DFT results

Within HSE06 on r2SCAN geometries, F-43m AlSb with [C_Al] = 1.1×10²¹ cm⁻³ (6.25% of Al sites) (non-SOC calculation, ordered array of charge-neutral dopants, undoped r2SCAN+rVV10 cell parameters) (remark: not checked against measurements) is found to have a share of the conduction band edge on C of 4.4 % and a spin splitting of the conduction band edge (minority minus majority) of 0.029 eV. Within LAK on r2SCAN geometries, GaP (F-43m) at a substitutional C doping level of 3.9×10²⁰ cm⁻³ (Ga-site dopant fraction x = 1.56%) (periodic charge-neutral doping, pristine r2SCAN lattice constants, SOC not included) (remark: not checked against measurements) is found to have a share of the conduction band edge on C of 5.0 % and a spin splitting of the conduction band edge (minority minus majority) of 0.010 eV.